Within r2SCAN, with independent particles, MgNi₅B₂ (space group Immm) is found to have a 365 nm k value of the film of 2.52 and a thin-film refractive index (n) at λ = 365 nm of 2.18.
Ho3Tm2S6 (space group C2/m) was studied in r2SCAN, with independent particles, where its 365 nm k value of the film equals 0.30 and its thin-film refractive index (n) at λ = 365 nm equals 2.28.
Within r2SCAN, with independent particles, Cu₂TiAl (space group Fm3̄m) is found to have a 365 nm k value of the film of 1.67 and a thin-film refractive index (n) at λ = 365 nm of 3.43.
BaAg₂Sn₂ (space group I4/mmm) was studied in r2SCAN, with independent particles, where its 365 nm k value of the film equals 2.33 and its thin-film refractive index (n) at λ = 365 nm equals 2.26.
La₂Mn₂Co₁₅ (space group R3̄m) was studied in r2SCAN, with independent particles, where its 365 nm k value of the film equals 3.23 and its thin-film refractive index (n) at λ = 365 nm equals 2.11.
Within r2SCAN, with independent particles, Nd3ThN4 (space group Cmmm) is found to have a 365 nm k value of the film of 0.88 and a thin-film refractive index (n) at λ = 365 nm of 2.39.
anti-ThCr2Si2-type Gd₂BiO₂ was studied in r2SCAN, with independent particles, where its 365 nm k value of the film equals 1.06 and its thin-film refractive index (n) at λ = 365 nm equals 2.77.
Within r2SCAN, with independent particles, Fe₃Ni₈ (space group C2/m) is found to have a 365 nm k value of the film of 3.30 and a thin-film refractive index (n) at λ = 365 nm of 1.73.
Within r2SCAN, with independent particles, YPd₄ (space group P4/m) is found to have a 365 nm k value of the film of 2.98 and a thin-film refractive index (n) at λ = 365 nm of 2.31.
Mn₂VO₅ (space group Pnma) was studied in r2SCAN+U with the gap of HSE06, with independent particles, where its 365 nm k value of the film equals 0.48 and its thin-film refractive index (n) at λ = 365 nm equals 2.77.
Within r2SCAN with the gap of HSE06, with independent particles, Sn₂O₃ (tin sesquioxide) (space group R3̄) is found to have a 365 nm k value of the film of 0.02 and a thin-film refractive index (n) at λ = 365 nm of 2.40.
Within r2SCAN, with independent particles, BaPt₅Ge₂ (space group Immm) is found to have a 365 nm k value of the film of 2.25 and a thin-film refractive index (n) at λ = 365 nm of 2.04.
Within r2SCAN+rVV10, with independent particles, MnCo (space group Pm3̄m) is found to have a 365 nm k value of the film of 3.72 and a thin-film refractive index (n) at λ = 365 nm of 3.02.
Tb₃Ir₃Ga₈ (space group Immm) was studied in r2SCAN, with independent particles, where its 365 nm k value of the film equals 2.78 and its thin-film refractive index (n) at λ = 365 nm equals 2.86.
Within r2SCAN, with independent particles, Fe2Rh5Si (space group Pbam) is found to have a 365 nm k value of the film of 3.44 and a thin-film refractive index (n) at λ = 365 nm of 2.37.
La3Ir2Zn3 (space group Cmcm) was studied in r2SCAN, with independent particles, where its 365 nm k value of the film equals 2.80 and its thin-film refractive index (n) at λ = 365 nm equals 2.20.
AgSnF6 (space group P-1) was studied in r2SCAN with the gap of HSE06, with independent particles, where its 365 nm k value of the film equals 0.10 and its thin-film refractive index (n) at λ = 365 nm equals 1.59.
Within r2SCAN, with independent particles, TmSc₂Bi (space group P4/mmm) is found to have a 365 nm k value of the film of 2.35 and a thin-film refractive index (n) at λ = 365 nm of 2.86.
Within r2SCAN, with independent particles, PuIn₂Bi (space group P4/mmm) is found to have a 365 nm k value of the film of 3.09 and a thin-film refractive index (n) at λ = 365 nm of 1.86.
Within r2SCAN, with independent particles, Sc₄CoAl (space group F4̄3m) is found to have a 365 nm k value of the film of 2.64 and a thin-film refractive index (n) at λ = 365 nm of 1.85.
Nd6IrO12 (space group R-3) was studied in r2SCAN with the gap of HSE06, with independent particles, where its 365 nm k value of the film equals 0.97 and its thin-film refractive index (n) at λ = 365 nm equals 2.16.
CrTiO₄(SO₄) (space group P3) was studied in r2SCAN+U with the gap of HSE06, with independent particles, where its 365 nm k value of the film equals 0.14 and its thin-film refractive index (n) at λ = 365 nm equals 2.65.
Within r2SCAN, with independent particles, Fe5Co3 (space group Im-3m) is found to have a 365 nm k value of the film of 3.28 and a thin-film refractive index (n) at λ = 365 nm of 2.83.
Within r2SCAN, with independent particles, Zr₃Sb (space group I4̄) is found to have a 365 nm k value of the film of 2.12 and a thin-film refractive index (n) at λ = 365 nm of 2.48.